DFT results

crystal & symmetry & case & functional & remark & static dielectric constant & expt. \\
\hline
CsMg4PAs2 & P4/mmm, #123 & +2% biaxial strain in the (100) plane, other dimensions held & PBEsol & doubtful & 15.5 & - \\
AuKRbAs & P2$_{1}$/m & (010) in-plane biaxial strain of -2.25%, no out-of-plane cell relaxation & r2SCAN & doubtful & 10.8 & - \\
ZnAlNO & Pmc21 & - & PBEsol & - & 9.6 & - \\
K$_{4}$H$_{2}$ClBr & P2/m & at 8 GPa & PBEsol & - & 4.7 & - \\
ZnLi$_{2}$Br$_{2}$Cl$_{2}$ & Cmm2 & - & SG4 & - & 5.2 & - \\
ScAsO3 & R3m & - & r²SCAN+D3(BJ)-ATM & - & 9.2 & - \\
Bi$_{3}$Sr$_{6}$IBr$_{2}$ & C2/m & - & PBEsol & doubtful & 17.1 & - \\
CdCs$_{2}$Te$_{2}$ & Ibam & cell parameters taken from Fr$_{2}$CdTe$_{2}$ & PBEsol & - & 9.3 & - \\
Ga$_{5}$ScN$_{6}$ & Cm & - & r2SCAN & - & 10.6 & - \\
VLiCdO$_{4}$ & Cmcm & at 5 GPa & PBEsol & - & 9.4 & - \\
Zn$_{4}$BeMgSe$_{2}$Te$_{4}$ & Cm & - & r2SCAN & - & 9.6 & - \\
wolframite-type MgWO4 & P2/c & +1.6% biaxial strain in the (001) plane, other dimensions held & r2SCAN & - & 14.0 & unstrained MgWO4 (P2/c): static permittivity = 18 (298 K, eps11 component, 5-500 kHz) \\
Ca6Se3Te2S & C2/m & - & PBEsol & - & 13.1 & - \\
KZrF5 & Immm & -1% biaxial strain in the (001) plane & PBEsol & - & 8.3 & - \\
RbCs$_{3}$S$_{2}$ & P$\bar{4}$m2 & at 1.5 GPa & r2SCAN & - & 6.1 & - \\
rock-salt SrO & Fm-3m & - & PBEsol & - & 19.2 & static permittivity = 13.1 (rocksalt) \\
ZrLa$_{2}$CaO$_{6}$ & R3 & cell parameters taken from SrLa$_{2}$ZrO$_{6}$ & PBEsol & - & 23.5 & - \\
Zn$_{2}$Be$_{2}$Se$_{3}$S & Cm & - & r2SCAN & - & 8.5 & - \\
Be$_{4}$Te$_{3}$Se & Amm2 & - & r2SCAN & - & 7.9 & - \\
SrNiTeO6 & P312 & - & PBEsol & doubtful & 10.8 & - \\
SnMg$_{2}$GeP$_{4}$ & I$\bar{4}$ & - & PBEsol & - & 12.1 & - \\
BiAlMg$_{2}$O$_{6}$ & R3 & - & r2SCAN & - & 11.9 & - \\
CdCl$_{3}$ & C2 & - & PBEsol & - & 6.6 & - \\
ZrHfGe$_{2}$O$_{8}$ & I$\bar{4}$m2 & +3% (100) biaxial strain & PBEsol & - & 17.8 & - \\